First-principles data

1. trigonal S2Se4SiSn2 in No. 156: rVV10 wavenumber of the lowest-lying optical phonon at the Brillouin zone centre (negative if imaginary) 20.19 1/cm
2. L12 Rh3Ta in No. 221: DFT-PBEsol wavenumber of the lowest-lying optical phonon at the Brillouin zone centre (negative if imaginary) 130.7 1/cm